Simulation summary

[r²SCAN+rVV10] triclinic TaLi11RbSb3S16 in P-1: mean surface energy of the equilibrium morphology = 0.29 J/m², area fraction of the dominant facet family in the Wulff shape = 52 %, flatness of the equilibrium crystal shape = 2.26, elongation of the crystal's equilibrium form = 1.11, ECS sphericity = 0.78, formation energy ΔEf for a 5 nm crystallite = -1.004 eV atom⁻¹
[DFT (r2SCAN)] orthorhombic Fe2Mn3Ge2Si in Cmcm: ρ = 7.10 g/cm³, energy relative to the most stable decomposition products = 19 meV atom⁻¹, cohesive energy Ec = 4.14 eV atom⁻¹, electronic density of states at the Fermi level N(EF) = 0.48 per eV per atom
[hybrid DFT (HSE06)] rhombohedral Zn6HgGe7F42 in R-3: calculated Eg = 6.12 eV
[DFT (r2SCAN)] orthorhombic HfY2N3 in Fddd: ρ = 8.23 g/cm³, energy relative to the most stable decomposition products = 0 meV atom⁻¹, cohesive energy Ec = 6.81 eV atom⁻¹, electronic density of states at the Fermi level N(EF) = 0.18 per eV per atom
[DFT (r2SCAN)] hexagonal CuLuS2 in P6_3mc: enthalpy of formation = -1.55 eV atom⁻¹
[DFT-PBEsol] Au2Ti4N3 in P-3m1: net magnetic moment μ = 0.00 μB/atom
[DFT (r2SCAN)] (1-10) triclinic Ti8O15 surface in P-1: E_surf = 1.19 J/m²
[DFT (r2SCAN)] WReOs2 in Cmcm: bulk modulus K = 387 GPa
[r²SCAN+U+rVV10] (100) monoclinic CuLiO2 surface in C2/m: ionisation energy = 6.54 eV
[DFT (r2SCAN)] Cs2BaF4 in I4/mmm: enthalpy of formation = -3.34 eV atom⁻¹
[DFT (r2SCAN)] MoReIr2 in Pmm2: enthalpy of formation = -0.35 eV atom⁻¹
[r²SCAN+rVV10] orthorhombic VCuRb2S4 in Fddd: mean surface energy of the equilibrium morphology = 0.32 J/m², area fraction of the dominant facet family in the Wulff shape = 40 %, flatness of the equilibrium crystal shape = 1.36, elongation of the crystal's equilibrium form = 2.8, ECS sphericity = 0.78, formation energy ΔEf for a 5 nm crystallite = -1.122 eV atom⁻¹
[r²SCAN+U] monoclinic W3Ca2O8 in Cm: volume = 12.6 Å³ per atom
[hybrid DFT (HSE06)] rhombohedral SnH6C2P2O6 in R-3: calculated Eg = 6.55 eV
[r²SCAN+U] GaRhV2O8 in C2/m: shear elastic modulus = 60 GPa, tensile modulus = 153 GPa
[DFT (r2SCAN)] WNiPt in C2/c: volume = 13.8 Å³ per atom
[r²SCAN+rVV10] tetragonal BeCu2SiTe4 in I-42m: enthalpy of formation = -0.17 eV atom⁻¹
[DFT (r2SCAN)] (101) orthorhombic NiCaGe surface in Pnma, non-spin-polarized: workfunction = 2.49 eV
[PET-MAD corrected by r²SCAN, by classical dynamics] pyrochlore silver antimonate, element: Ag, temperature: 600, vacancies: 0 (remark: an upper limit): log₁₀ D*_Ag (600 K, perfect crystal, value or upper limit) = -8.11 log₁₀ of cm²/s, log10 partial ionic conductivity of silver at 600 K with no defects introduced (DFT-corrected force-field MD, value or upper bound) = -3.45 S/cm
[PBEsol against the same mixture relaxed again] BaLaMg4Cu18 in P-6m2, compare: mixture: PBEsol energy relative to the mixture of competing phases = 12 meV atom⁻¹
[DFT (r2SCAN)] Y2PdGa in P21/m, (10-1) surface: workfunction = 3.20 eV
[DFT (r2SCAN)] (110) orthorhombic Al7Cu5Ca surface in Imm2: E_surf = 1.38 J/m²
[DFT (r2SCAN)] (10-14) rhombohedral Fe6WTa6 surface in R-3m: E_surf = 3.10 J/m²
[DFT (r2SCAN)] tetragonal NbSc4Sr2Ba3O13 in P4/mmm (remark: the magnetic order is undecided): maximum local magnetic moment = 0.40 Bohr magnetons, saturation magnetisation μ_0M_s = 0.03 T, Fermi-level spin polarization magnitude = 70 %, FM stabilisation energy against the most favourable competing order = 0.0 meV per magnetic atom
[DFT (r2SCAN)] MgNi7Sn4O16 in R-3m, (11-23) surface: E_surf = 1.59 J/m²
[DFT (LDA)] monoclinic Ta4Ti2CaN10 in Cm, compare: mixture: V0 (LDA) = 11.66 Å³ per atom, LDA formation energy = -1.505 eV atom⁻¹
[r²SCAN+rVV10] CsBa2Pu2O6F in Cmcm: ρ = 7.59 g/cm³, energy relative to the most stable decomposition products = 80 meV atom⁻¹, cohesive energy Ec = 5.78 eV atom⁻¹
[DFT (r2SCAN)] tetragonal WTl4O5 in I4: net magnetic moment μ = 0.00 μB/atom
[DFT (r2SCAN)] Cs2SrTaO3F3 in R3m: enthalpy of formation = -3.24 eV atom⁻¹
[r²SCAN+rVV10] monoclinic Cd5HgTe2Se4 in C2, neutral V_{Cd} defect: vacancy-induced change in total magnetic moment = 0.00 Bohr magnetons
[r²SCAN+rVV10] rhombohedral Hf4Sc8Cs3O8N8 in R32: volume = 13.9 Å³ per atom
[r²SCAN+rVV10] tetragonal CsSi2P3 in P-4m2: enthalpy of formation = -0.41 eV atom⁻¹